Relaxed structures from a DFT study of interstitial O near the interface of HfO2 on Si(001)

They can include metastable forms and reference structures, such as a clean host or a free molecule. Learned potentials proposed many of the starting structures, and made any amorphous part.

A periodic cell (H4Hf39O91Si104, charge -2), relaxed in HSE06:
238
Lattice="10.8885 0 0 0 10.8885 0 -0.3885 -0.5417 31.6355" pbc="T T T"
O 6.574 9.688 0.118
O 1.398 9.417 0.179
O 1.214 4.186 0.379
Si 7.685 8.461 0.411
Si 0.192 10.505 0.404
Si 2.417 3.095 0.579
Si 5.524 10.877 0.584
Si 0.007 5.242 0.69
Si 2.467 8.3 0.711
Si 7.532 3.216 0.834
Si 5.892 4.979 0.754
Si 1.253 1.339 1.711
Si 9.393 9.5 1.741
Si 4.03 4.107 1.949
Si 6.739 6.834 1.903
Si 4 9.591 1.901
Si 6.671 1.414 2.03
Si 9.359 4.086 2.005
Si 1.209 6.803 1.98
Si 2.585 0.048 3.207
Si 8.118 -0.004 3.204
Si 10.771 2.632 3.192
Si 5.324 8.164 3.239
Si 10.69 8.176 3.238
Si 2.642 5.467 3.278
Si 8.078 5.522 3.336
Si 5.263 2.708 3.365
Si 9.432 1.329 4.614
Si 1.248 4.042 4.551
Si 6.672 4.111 4.629
Si 3.962 6.831 4.636
Si 1.207 9.547 4.557
Si 6.717 9.527 4.56
Si 3.91 1.337 4.666
Si 9.429 6.832 4.687
Si 5.33 -0.034 5.941
Si 8.043 2.706 5.941
Si 10.799 5.409 5.947
Si 2.562 8.177 5.942
Si 10.761 -0.024 5.979
Si 2.564 2.716 5.984
Si 5.304 5.449 5.991
Si 8.03 8.183 5.98
Si 1.218 1.345 7.328
Si 6.676 1.336 7.31
Si 3.941 4.067 7.338
Si 9.413 4.059 7.292
Si 1.242 6.778 7.325
Si 6.677 6.809 7.322
Si 3.954 9.503 7.295
Si 9.392 9.513 7.347
Si 2.596 -0.025 8.641
Si 8.049 5.426 8.632
Si 8.018 -0.027 8.697
Si 5.306 2.684 8.675
Si 10.744 2.699 8.671
Si 2.585 5.416 8.707
Si 5.29 8.136 8.668
Si 10.743 8.122 8.681
Si 3.927 1.311 10.03
Si 9.395 1.341 10.029
Si 6.692 4.072 9.983
Si 9.385 6.747 10.042
Si 3.968 6.766 10.05
Si 1.246 9.495 9.994
Si 6.632 9.485 10.044
Si 1.21 4.036 10.055
Si -0.106 -0.03 11.346
Si 8.037 2.729 11.348
Si 5.254 -0.055 11.404
Si 2.564 2.65 11.405
Si 5.333 5.376 11.382
Si 10.738 5.388 11.419
Si 2.587 8.136 11.362
Si 7.972 8.075 11.377
Si 6.62 1.4 12.64
Si 9.382 9.476 12.604
Si 3.966 3.998 12.719
Si 1.261 6.758 12.714
Si 1.215 1.289 12.804
Si 9.378 4.022 12.796
Si 6.647 6.706 12.809
Si 3.895 9.457 12.795
Si 8.022 0.023 13.837
Si 10.715 8.12 13.965
Si 5.285 2.644 14.129
Si 2.655 5.385 14.053
Si 5.235 8.055 14.136
Si 2.545 -0.084 14.206
Si -0.127 2.675 14.167
Si 8.009 5.332 14.198
Si 6.705 9.555 15.149
Si 9.284 1.26 15.359
Si 9.492 6.72 15.389
Si 1.323 4.056 15.452
Si 1.115 9.38 15.468
Si 3.982 1.234 15.553
Si 6.606 3.976 15.585
Si 3.922 6.675 15.593
Si 8.119 8.271 16.418
Si 1.999 7.556 16.647
Si 0.352 5.803 16.689
Si 10.304 10.505 16.665
Si 5.579 -0.074 16.764
Si 7.694 2.258 16.782
Si 2.876 2.887 16.821
Si 5.102 5.125 17.041
O 6.93 7.498 17.171
O 9.161 9.382 17.195
O 6.637 1.085 17.287
O 3.988 3.948 17.459
H 8.361 2.817 17.98
O 5.076 9.812 17.968
O 10.567 0.27 18.132
O 2.212 2.24 18.14
H 2.237 7.953 18.051
O -0.022 5.317 18.17
O 5.649 5.679 18.471
Hf 5.981 7.83 18.927
O 7.73 8.757 19.276
Hf 1.016 1.33 19.475
Hf 9.202 10.087 19.532
O 3.977 7.882 19.596
O 1.803 10.274 19.6
O 8.548 5.997 19.749
O 4.352 1.081 19.776
O 10.574 2.772 19.756
Hf 3.799 10.009 19.786
O 8.056 0.866 19.898
Hf 10.118 4.779 19.939
O 5.949 2.991 20.055
Hf 3.905 3.155 20.313
O 10.31 8.574 20.276
O 2.518 4.598 20.423
Hf 6.84 4.852 20.505
O 6.479 6.957 20.642
O 8.523 3.708 20.664
O 5.625 9.8 20.749
O 10.581 0.334 20.826
Hf 6.202 0.993 20.788
O 2.114 2.018 21.038
O 4.841 4.976 21.137
Hf 3.386 6.551 21.128
Hf 8.323 7.698 21.072
Hf 9.215 1.936 21.37
O 0.372 5.276 21.474
Hf 0.954 9.538 21.486
O 8.435 9.727 21.476
O 1.631 7.607 21.595
O 3.115 10.031 21.717
O 7.332 1.952 22.195
O 3.913 2.954 22.327
Hf 1.633 3.822 22.267
O 9.187 6.317 22.358
O 4.427 7.581 22.375
O 5.045 0.688 22.515
O -0.275 2.845 22.537
O 6.92 4.837 22.569
Hf 5.047 9.356 22.849
O 3.035 5.4 22.95
Hf 0.189 6.771 22.959
O 10.508 8.79 23.017
Hf 3.157 0.968 23.091
O 7.502 7.945 23.062
O 1.188 -0.097 23.279
Hf 5.035 4.435 23.329
O 9.209 0.765 23.386
Hf 8.628 9.624 23.496
O 6.788 10.407 23.609
O 1.898 2.407 23.712
O 0.821 5.073 24.049
Hf 7.808 6.082 23.976
Hf 0.11 1.554 24.133
Hf 7.114 1.424 24.18
O 3.452 10.031 24.185
O 1.662 7.67 24.367
O 5.874 2.965 24.533
O 5.707 5.965 24.523
O 9.882 6.717 24.793
O 5.287 8.675 24.835
Hf 2.588 5.953 24.942
O 3.675 4.238 25.133
Hf 1.532 9.559 25.141
O 3.863 1.275 25.19
O 8.496 4.499 25.206
O 0.194 2.94 25.563
O 8.655 9.651 25.576
O 0.753 0.47 25.779
O 8.397 1.738 25.755
Hf 10.446 4.877 25.758
O 7.599 7.031 25.848
Hf 4.679 10.32 25.899
O 6.292 0.575 25.954
Hf 5.642 7.234 26.163
Hf 4.281 2.847 26.321
O 1.376 5.633 26.545
O 3.598 6.868 26.48
Hf 9.322 7.861 26.498
O 0.238 8.82 26.608
O 2.905 9.538 26.698
Hf 7.774 3.372 26.868
O 5.869 4.136 26.92
Hf 7.874 -0.028 27.183
O 6.003 9.082 27.17
Hf 0.397 1.897 27.356
O 2.432 2.752 27.364
O 9.763 3.525 27.375
O 9.88 6.112 27.501
O 9.766 0.544 27.831
O 4.368 0.414 27.931
O 7.14 1.835 28.083
Hf 2.235 6.642 28.09
O 8.837 8.962 28.144
O 5.97 6.742 28.208
O 1.343 0.27 28.58
Hf -0.21 9.79 28.641
Hf 2.959 9.953 28.634
O 7.799 4.457 28.741
O 4.649 2.968 28.82
O 3.599 5.333 28.752
Hf 5.771 4.858 28.869
O 1.54 8.459 28.876
Hf 10.026 4.726 29.021
O 6.876 -0.399 29.087
O 0.461 3.027 29.113
Hf 5.605 1.202 29.249
Hf 2.447 3.635 29.169
O 1.136 5.401 29.214
Hf 6.249 8.549 29.183
O 4.311 8.735 29.474
O 7.477 7.484 30.515
O 10.191 10.227 30.538
O 2.708 2.438 30.763
O 5.398 4.817 30.833
O 4.748 0.324 30.91
H 7.399 2.288 31.025
O 9.774 5.138 30.971
H 2.717 7.067 31.198

A periodic cell (H4Hf39O91Si104, charge -1, net moment 1 μB), relaxed in HSE06:
238
Lattice="10.8885 0 0 0 10.8885 0 -0.3885 -0.5417 31.6355" pbc="T T T"
O 1.455 9.454 0.191
O 6.606 9.658 0.164
O 1.351 4.296 0.26
Si 7.704 8.422 0.436
Si 0.194 10.483 0.406
Si 2.424 3.069 0.649
Si 5.567 10.849 0.65
Si 0.057 5.259 0.679
Si 2.492 8.307 0.729
Si 7.534 3.227 0.823
Si 5.87 4.995 0.766
Si 1.219 1.336 1.739
Si 9.414 9.475 1.758
Si 6.753 6.817 1.933
Si 4.022 9.581 1.936
Si 4.045 4.097 1.987
Si 9.4 4.073 1.978
Si 1.23 6.811 1.996
Si 6.71 1.421 2.054
Si 8.151 -0.007 3.217
Si 2.596 0.055 3.214
Si 10.766 2.631 3.22
Si 2.657 5.472 3.295
Si 8.119 5.507 3.33
Si 5.344 8.156 3.267
Si 10.711 8.172 3.26
Si 5.294 2.704 3.389
Si 9.444 1.323 4.64
Si 1.257 4.048 4.559
Si 6.704 4.113 4.637
Si 6.737 9.533 4.569
Si 1.227 9.552 4.569
Si 3.924 1.339 4.673
Si 3.979 6.829 4.655
Si 9.446 6.828 4.696
Si 5.345 -0.03 5.946
Si 10.784 -0.022 5.993
Si 2.58 2.723 5.984
Si 8.058 2.706 5.958
Si 10.814 5.412 5.957
Si 5.33 5.45 5.996
Si 2.579 8.182 5.952
Si 8.048 8.186 5.982
Si 6.686 1.341 7.316
Si 1.237 1.357 7.33
Si 3.958 4.072 7.335
Si 9.429 4.065 7.299
Si 1.255 6.785 7.329
Si 6.693 6.819 7.324
Si 3.97 9.511 7.299
Si 9.406 9.517 7.349
Si 2.612 -0.012 8.641
Si 8.065 5.437 8.633
Si 8.032 -0.02 8.697
Si 5.317 2.693 8.677
Si 10.764 2.71 8.674
Si 2.602 5.423 8.703
Si 5.308 8.147 8.669
Si 10.755 8.131 8.682
Si 3.939 1.324 10.028
Si 9.41 1.353 10.02
Si 6.702 4.087 9.976
Si 3.98 6.779 10.038
Si 9.394 6.762 10.041
Si 1.254 9.514 9.983
Si 6.646 9.497 10.043
Si 1.224 4.05 10.053
Si -0.096 -0.015 11.343
Si 8.055 2.745 11.335
Si 2.596 8.154 11.343
Si 5.265 -0.044 11.404
Si 2.579 2.665 11.406
Si -0.139 5.407 11.417
Si 5.346 5.397 11.374
Si 7.983 8.092 11.384
Si 6.636 1.416 12.617
Si 9.399 9.488 12.604
Si 3.984 4.023 12.703
Si 1.271 6.787 12.694
Si 1.228 1.302 12.791
Si 9.384 4.045 12.783
Si 6.654 6.725 12.808
Si 3.901 9.463 12.779
Si 8.036 0.042 13.845
Si 2.673 5.429 14.032
Si -0.154 8.142 13.979
Si -0.118 2.698 14.145
Si 5.322 2.678 14.109
Si 5.221 8.059 14.149
Si 2.552 -0.082 14.195
Si 8.007 5.35 14.202
Si 6.67 9.59 15.122
Si 9.295 1.304 15.344
Si 1.324 4.107 15.386
Si 9.493 6.737 15.377
Si 4.013 1.257 15.473
Si 1.129 9.399 15.486
Si 6.605 4.01 15.593
Si 3.91 6.684 15.62
Si 8.1 8.302 16.442
Si 10.308 10.548 16.648
Si 2.866 2.895 16.747
Si 0.361 5.82 16.72
Si 2.004 7.584 16.692
Si 5.589 -0.023 16.791
Si 7.72 2.31 16.78
Si 5.086 5.126 17.079
O 9.141 9.43 17.128
O 6.892 7.543 17.151
O 6.655 1.134 17.258
O 3.996 3.893 17.459
O 2.043 2.145 17.882
H 8.388 2.856 17.979
O 5.079 9.901 17.986
O 10.528 0.317 18.109
H 2.264 7.989 18.087
O -0.019 5.252 18.154
O 5.66 5.7 18.484
Hf 6.008 7.871 18.977
O 7.753 8.799 19.235
Hf 0.984 1.416 19.426
Hf 9.17 10.165 19.51
O 4.027 8.001 19.582
O 1.78 10.398 19.625
O 10.399 2.74 19.664
O 8.614 6.018 19.67
O 4.264 1.22 19.789
Hf 3.768 10.12 19.841
O 8 0.94 19.876
O 2.841 5.066 19.906
O 5.935 3.121 20.014
Hf 10.139 4.758 19.962
O 10.343 8.641 20.095
Hf 3.889 3.446 20.209
Hf 6.894 4.925 20.509
O 6.599 7.01 20.65
O 1.997 2.589 20.696
O 8.536 3.773 20.749
O 10.589 0.389 20.834
Hf 6.135 1.109 20.753
O 5.577 9.958 20.796
Hf 8.528 7.711 21.042
Hf 3.383 6.68 21.076
O 4.902 5.094 21.213
Hf 9.194 1.954 21.351
O 0.571 5.145 21.41
O 8.443 9.763 21.411
O 1.582 7.581 21.537
Hf 0.928 9.532 21.474
O 3.034 9.859 21.722
O 7.313 1.985 22.151
O 9.267 6.104 22.238
O 3.761 3.172 22.31
Hf 1.639 3.715 22.409
O 4.512 7.671 22.38
O 4.995 0.823 22.549
O -0.241 2.763 22.59
O 6.946 4.854 22.588
O 10.281 8.496 22.656
O 2.985 5.508 22.92
Hf 0.23 6.663 22.877
Hf 4.843 9.509 22.881
O 7.676 7.863 23.04
Hf 5.046 4.602 23.254
O 9.14 0.776 23.37
Hf 8.651 9.595 23.424
O 6.783 10.327 23.472
O 0.788 10.413 23.469
O 1.916 2.084 23.64
Hf 3.844 1.708 23.864
Hf 7.867 6.07 23.943
Hf 7.13 1.344 24.082
Hf 0.089 1.391 24.148
O 0.835 4.98 24.075
O 5.673 2.822 24.191
O 3.465 -0.355 24.37
O 1.631 7.693 24.352
O 5.684 5.988 24.546
O 9.89 6.636 24.747
Hf 2.567 5.97 24.91
O 5.047 8.74 24.902
O 3.56 4.144 25.097
O 8.452 4.467 25.225
Hf 1.561 9.577 25.215
O 8.724 9.63 25.513
O 0.19 2.855 25.571
O 8.341 1.759 25.701
O 6.36 0.395 25.8
Hf 10.415 4.797 25.75
O 7.579 7.07 25.799
O 0.808 0.473 25.887
O 4.021 1.538 25.924
Hf 5.623 7.278 26.14
Hf 4.663 10.372 26.13
Hf 9.336 7.824 26.436
O 1.322 5.641 26.526
O 3.593 6.788 26.488
O 0.248 8.789 26.626
Hf 4.016 3.247 26.836
O 2.913 9.461 26.839
Hf 7.741 3.309 26.862
O 5.857 4.182 26.926
Hf 7.847 -0.124 27.153
O 6.071 9.088 27.201
Hf 0.308 1.848 27.411
O 9.715 3.497 27.376
O 9.807 6.067 27.474
O 2.199 2.802 27.684
O 9.721 0.472 27.828
O 7.135 1.732 28.015
Hf 2.193 6.579 28.059
O 8.82 8.887 28.097
O 4.403 0.246 28.16
O 5.914 6.726 28.21
O 1.29 0.209 28.647
O 3.479 5.073 28.586
Hf -0.242 9.717 28.646
O 7.755 4.404 28.822
Hf 2.911 9.873 28.776
O 4.811 2.926 28.881
Hf 5.777 4.862 28.937
O 1.497 8.368 28.92
Hf 9.861 4.74 29.044
O 6.937 -0.456 29.152
Hf 6.246 8.515 29.226
Hf 5.675 1.142 29.336
O 0.189 3.012 29.28
O 1.019 5.441 29.261
Hf 2.081 3.667 29.473
O 4.309 8.644 29.552
O 7.464 7.427 30.537
O 10.152 10.15 30.549
O 2.683 2.306 30.827
O 5.285 4.909 30.868
O 4.79 0.303 30.993
H 7.391 2.276 31.016
O 9.752 5.178 31.01
H 2.738 7.06 31.22

A periodic cell (H4Hf39O90Si104), relaxed in r2SCAN:
237
Lattice="10.8885 0 0 0 10.8885 0 -0.3885 -0.5417 31.6355" pbc="T T T"
O 1.41 4.325 0.138
O 1.441 9.476 0.147
Si 7.703 8.407 0.389
Si 0.19 10.512 0.418
Si 5.57 10.861 0.529
Si 2.453 3.058 0.613
Si 0.09 5.262 0.648
Si 2.487 8.319 0.676
Si 7.54 3.244 0.763
Si 5.865 5.014 0.81
Si 1.236 1.351 1.728
Si 9.409 9.465 1.728
Si 9.426 4.064 1.93
Si 6.772 6.836 1.938
Si 4.049 9.583 1.861
Si 6.714 1.413 1.966
Si 4.044 4.085 1.983
Si 1.253 6.813 1.965
Si 2.63 0.05 3.177
Si 8.139 -0.01 3.175
Si 10.777 2.636 3.208
Si 5.35 8.174 3.245
Si 10.722 8.164 3.232
Si 2.66 5.468 3.284
Si 8.158 5.505 3.305
Si 5.314 2.678 3.353
Si 1.249 9.546 4.535
Si 9.449 1.309 4.61
Si 1.268 4.045 4.558
Si 6.728 4.099 4.601
Si 3.996 6.825 4.634
Si 6.746 9.535 4.557
Si 3.948 1.326 4.657
Si 9.473 6.82 4.685
Si 5.36 -0.038 5.946
Si 8.074 2.695 5.94
Si 2.594 8.174 5.936
Si 10.799 -0.034 5.965
Si 2.6 2.71 5.972
Si -0.058 5.406 5.961
Si 5.352 5.437 5.97
Si 8.064 8.177 5.966
Si 1.252 1.339 7.317
Si 6.707 1.332 7.314
Si 9.444 4.05 7.294
Si 3.981 4.061 7.325
Si 1.278 6.777 7.328
Si 6.714 6.802 7.311
Si 3.986 9.495 7.296
Si 9.429 9.504 7.337
Si 2.627 -0.029 8.64
Si 8.082 5.422 8.631
Si 8.055 -0.035 8.692
Si -0.107 2.691 8.668
Si 5.338 2.681 8.678
Si 2.627 5.411 8.7
Si 5.327 8.127 8.663
Si 10.776 8.118 8.683
Si 3.958 1.305 10.032
Si 9.432 1.334 10.026
Si 6.728 4.07 9.984
Si 9.418 6.742 10.044
Si 4.006 6.76 10.048
Si 1.278 9.493 9.996
Si 6.668 9.477 10.041
Si 1.247 4.03 10.05
Si 8.075 2.722 11.346
Si 5.289 -0.064 11.404
Si -0.074 -0.034 11.352
Si 2.598 2.648 11.408
Si -0.114 5.382 11.419
Si 5.371 5.374 11.385
Si 2.625 8.134 11.359
Si 8.006 8.071 11.383
Si 6.657 1.391 12.636
Si 9.412 9.475 12.614
Si 4.006 3.996 12.721
Si 1.299 6.758 12.708
Si 1.25 1.285 12.807
Si 9.412 4.016 12.8
Si 6.678 6.703 12.819
Si 3.931 9.448 12.803
Si 8.049 0.021 13.852
Si 2.701 5.392 14.049
Si -0.135 8.115 13.964
Si 5.323 2.632 14.127
Si 2.581 -0.087 14.211
Si -0.09 2.67 14.172
Si 8.038 5.324 14.204
Si 5.267 8.049 14.157
Si 6.728 9.557 15.173
Si 9.313 1.265 15.37
Si 1.372 4.061 15.437
Si 9.529 6.71 15.385
Si 1.154 9.374 15.472
Si 4.029 1.223 15.561
Si 6.634 3.958 15.592
Si 3.95 6.667 15.626
Si 8.158 8.261 16.407
Si 10.332 10.493 16.644
Si 0.397 5.798 16.673
Si 2.027 7.56 16.676
Si 5.613 -0.075 16.81
Si 7.726 2.259 16.809
Si 2.914 2.88 16.802
Si 5.135 5.096 17.059
O 6.977 7.472 17.174
O 9.186 9.377 17.204
O 6.669 1.088 17.341
O 4.024 3.909 17.581
H 8.387 2.842 18.001
O 5.117 9.829 18.048
O 10.589 0.26 18.123
O 2.218 2.218 18.101
H 2.226 7.959 18.087
O 0.035 5.274 18.151
O 5.719 5.657 18.484
Hf 6.018 7.861 18.887
O 7.725 8.816 19.27
Hf 0.992 1.335 19.432
Hf 9.209 10.124 19.499
O 4.013 7.915 19.587
O 10.475 2.726 19.691
O 8.592 6.033 19.669
O 1.815 10.307 19.714
O 4.308 1.108 19.819
O 8.024 0.902 19.886
Hf 10.113 4.756 19.874
Hf 3.793 10.028 19.872
O 5.927 3.028 20
Hf 3.864 3.255 20.076
O 10.317 8.605 20.203
O 2.561 4.774 20.323
Hf 6.86 4.914 20.363
O 8.496 3.733 20.641
O 6.546 7.005 20.615
Hf 6.182 1.07 20.76
O 2.068 2.295 20.795
O 5.63 9.871 20.849
O 10.589 0.352 20.862
O 4.863 5.06 21.031
Hf 8.402 7.729 21.044
Hf 3.369 6.62 21.052
Hf 9.211 1.962 21.335
O 0.369 5.185 21.435
Hf 0.962 9.516 21.541
O 8.417 9.776 21.456
O 1.586 7.548 21.598
O 3.142 9.761 21.823
O 7.312 1.976 22.169
O 3.889 3.1 22.209
Hf 1.664 3.758 22.163
O 9.167 6.199 22.293
O 4.544 7.503 22.374
O -0.227 2.786 22.529
O 6.932 4.889 22.475
O 4.986 0.746 22.644
O 10.329 8.583 22.811
Hf 4.993 9.355 22.784
O 3.021 5.424 22.897
Hf 0.137 6.683 22.883
Hf 5.064 4.615 23.107
O 7.545 7.927 23.056
O 9.163 0.794 23.421
Hf 8.658 9.632 23.446
O 0.933 10.47 23.477
O 1.958 2.226 23.584
O 6.761 10.318 23.601
Hf 3.877 1.819 23.845
Hf 7.816 6.087 23.908
O 0.808 5.031 24.044
Hf 7.076 1.354 24.09
Hf 0.174 1.454 24.085
O 5.664 2.868 24.217
O 1.719 7.718 24.43
O 5.677 5.937 24.503
O 3.345 0.045 24.848
Hf 2.522 5.93 24.803
O 9.853 6.687 24.765
O 4.87 8.617 24.889
O 3.499 3.958 25.078
O 8.42 4.471 25.165
Hf 1.561 9.63 25.28
O 0.172 2.896 25.541
O 8.633 9.689 25.563
Hf 10.378 4.841 25.726
O 6.069 0.599 25.843
O 8.228 1.75 25.751
O 7.551 7.046 25.801
O 0.741 0.506 25.893
Hf 5.627 7.158 26.159
Hf 4.677 10.176 26.184
O 1.303 5.644 26.519
O 3.695 6.293 26.508
Hf 9.276 7.891 26.465
O 0.207 8.819 26.639
Hf 7.69 3.388 26.838
O 2.918 9.189 26.931
Hf 3.87 4.09 27.021
O 5.869 4.453 26.95
Hf 7.796 0.012 27.136
O 6.111 9.035 27.146
O 9.665 3.544 27.342
Hf 0.313 1.909 27.384
O 9.774 6.123 27.463
O 2.246 2.933 27.683
O 9.658 0.573 27.834
O 4.212 0.366 27.997
O 7.047 1.868 28.014
Hf 2.043 6.69 28.067
O 8.758 8.948 28.145
O 5.899 6.788 28.255
O 1.262 0.271 28.585
O 3.365 5.237 28.728
Hf -0.31 9.814 28.677
O 4.793 3.149 28.834
Hf 2.865 9.889 28.818
O 7.787 4.445 28.862
O 6.804 -0.334 29.028
Hf 9.847 4.79 29.035
O 1.389 8.447 28.987
Hf 5.909 4.979 29.091
Hf 5.496 1.263 29.205
O 0.161 3.06 29.248
Hf 6.29 8.585 29.243
O 0.949 5.544 29.252
Hf 2.02 3.711 29.542
O 4.326 8.717 29.499
O 7.45 7.356 30.486
O 10.127 10.237 30.561
O 2.697 2.277 30.767
O 4.735 0.308 30.863
H 7.336 2.334 30.932
O 5.235 5.003 30.928
O 9.754 5.198 30.992
H 2.7 7.083 31.138
O 6.249 9.14 31.614
